First-principles data

| formula | space group | case | method | remark | heat of formation [eV atom⁻¹] | experiment |
|---|---|---|---|---|---|---|
| 2H-WTe2 | P63/mmc | sheet, 1 layer | vdW-DF-cx | - | 0.03 | - |
| rhombohedral In₂Ga₂AlP₅ | R3m | - | DFT-PBEsol | - | -0.33 | - |
| monoclinic InScO₃ | C2/m | - | DFT-PBEsol | - | -2.58 | - |
| orthorhombic Cd₃ZnTe₄ | Amm2 | - | PET-OMAD-S+D3(BJ) (machine-learned potential) | - | -0.27 | - |
| Ge4TeS3 | Pm-3m | - | RPBE | - | -0.03 | - |
| In2GaPAs2 | P3m1 | - | DFT (LDA) | doubtful: it includes the strain energy of another functional's geometry | -0.23 | - |
| Sn3Ge4Si2C | Cm | - | DFT-PBEsol | doubtful: it includes the strain energy of another functional's geometry | 0.28 | - |
| orthorhombic Ti₂N₂S | Cmc2₁ | - | DFT-PBEsol | doubtful: it includes the strain energy of another functional's geometry | -1.26 | - |
| cubic Cs₂PtI₆ | Fm3̄m | - | BLYP | - | -1.17 | - |
| Cd3ZnSe2Te2 | P3m1 | - | DFT-PBE | - | -0.51 | - |
| monoclinic Bi₂GaSbTe₆ | Cm | - | DFT-PBEsol | - | 0.00 | - |
| Sn3SiC4 | P3m1 | - | PET-OMat-S (machine-learned potential) | - | 0.77 | - |
| tetragonal Ta₂Nb₃CN₄ | I4/mmm | - | DFT-PBE | doubtful: it includes the strain energy of another functional's geometry | -1.03 | - |
| Ga2AsBr | Pmn21 | - | DFT (LDA) | - | -0.29 | - |
| hexagonal La₃Sc | P6₃/mmc | - | DFT (LDA) | - | 0.06 | - |
| rhombohedral Al₅P₃N₂ | R3m | - | DFT-PBEsol | doubtful: it includes the strain energy of another functional's geometry | -0.67 | - |
| monoclinic Cd₂P₃I | C2/c | - | DFT-PBEsol | - | -0.29 | - |
| Hf2Ti2C3N | R-3m | - | PET-OMAD-S (machine-learned potential) | - | -1.21 | - |
| triclinic LaB₂O₄Cl | P1̄ | - | DFT-PBEsol | - | -2.80 | - |
| Ga2Al3As4Sb | R3m | - | PBE+D3(BJ) | doubtful: it includes the strain energy of another functional's geometry | -0.29 | - |
| triclinic Sc₈InGaAl₂N₁₂ | P1̄ | - | r2SCAN+rVV10 | doubtful: it includes the strain energy of another functional's geometry | -1.72 | - |
| CsC8 | P6/mmm | - | PET-OMat-S (machine-learned potential) | - | -0.17 | CsC8 (phase not stated): formation enthalpy -84.5 kJ/mol (from graphite and excess metal) |
| tetragonal SrCaZrRuO₆ | I4̄ | - | WC | doubtful: it includes the strain energy of another functional's geometry | -2.74 | - |
| ZrPtSi2 | Pmn21 | - | DFT-PBE | - | -0.71 | - |